According to GGA-PBEsol, Hf₄Ni₃Au intermetallic [#6] has a formation energy of -0.5 eV/atom.
At the vdW-DF-cx level, the mercury zinc selenide HgZnSe₂ [#160] shows a theoretical bandgap of 0.0 eV.
At the rMS-RPBEl level, Pt₁₀Mn₂AsP [#139] (collinear AFM, moments changing sign from one (101) plane to the next) shows a magnetization M of 0.0 μB/atom.
According to optB88-vdW, Ag3POSe3 [Cm] has a density of states N(E) averaged over approximately EF ± 0.2 eV of 0.021 states/eV per atom.